DFT results

| Formula | Space group | Case | Method | Mean nearest-neighbour distance [angstrom] | Film thickness measured between the outermost atomic centers [angstrom] | Closest atom–atom distance [angstrom] |
|---|---|---|---|---|---|---|
| Zn2VO4 | C2/m | (100) surface, 10.2 Å film | PBEsol | 1.874 | 8.110 | 1.848 |